Simulation summary

[r2SCAN] AlGa2Ho4Si2 [Cm, monoclinic]: ΔE_f = -0.77 eV per atom